DFT results

crystal  space group  method  screening wave vector [Å⁻¹]
triclinic In₂O(PO₄)  P1̄  a fit to the RPA's screening (on r2SCAN's bands)  1.38
tetragonal BeCdSi₂As₄  I4̄  a fit to the RPA's screening (on r2SCAN's bands)  1.22